Simulation summary

Calculations on Co2HfGa [P4/mmm] (+1.5% biaxial strain in the (001) plane) with r2SCAN meta-GGA (remark: without LO-TO splitting) yield a top zone-centre optical mode of 232 cm-1.